Calculated properties

Formula; Space group; System; Functional; Remark; Result
Ba2Pt2Ag; Immm; (101) slab, Ba-terminated, with 2 Pt beneath; r2SCAN; -; E_vac − EF 1.85 eV
HgCdTe2; P3m1; Te vacancy, 1b position, fractional coordinates 1/3, 2/3, 0.87; DD-RSH-CAM; further charges may be stable; "E(2+/0) - E_VBM 0.57 eV; E_CBM - E(2+/0) 0.29 eV"
Fe6Ge5; C2/m; (021) surface, ending in Ge (out of 3 Ge) over 2 Ge (out of 3 Ge) and 2 Fe; r2SCAN; -; E_surf 1.19 J m-2
CaMg(AsO4)F; C2/c; F vacancy, at the defect's most favorable μ limit; r²SCAN with HSE06 band edges; -; "energy of formation for net charge +1 with the electron chemical potential at the VBM -2.47 eV; energy of formation for net charge -1 with the electron chemical potential at the VBM 5.76 eV"